cubic YAlF6 (Fm-3m, #225), under biaxial strain of -3% in the (001) plane by DFT-PBEsol => calculated band gap 7.6 eV
orthorhombic Cd3ZnSe4 (Amm2, #38) by r²SCANh => calculated band gap 1.7 eV
Sn2PtS3Se3 (Cm), +1% biaxial strain in the (001) plane by DD-r²SCANH => calculated band gap 1.6 eV
Cs2MoF5 (P4/mmm) by DFT-HSE06 (remark: not the ground state) => calculated band gap 3.3 eV
Li2AlGaI8 (C2) by PBEsol+D3(BJ) => calculated band gap 2.8 eV
rhombohedral Mg3BeS4 (R-3m, #166) by optPBE-vdW => calculated band gap 2.3 eV
orthorhombic Al4NP2As (Pmm2, #25) by DFT-HSE06 => calculated band gap 1.6 eV
tetragonal AgInCl4 (I-4, #82), at p = 3 GPa by DFT-HSE06 => calculated band gap 3.8 eV
Al5PAsSb3 (Imm2), at 2 GPa by DFT-HSE06 => calculated band gap 1.5 eV
tetragonal BaSc2AgZn (I4mm, #107) by DFT (LDA) => calculated band gap 0.0 eV
GeSiO4 (Cmmm) by vdW-DF => calculated band gap 2.1 eV
monoclinic CuAl2Se3Br (Cm, #8) by B3PW91 => calculated band gap 2.7 eV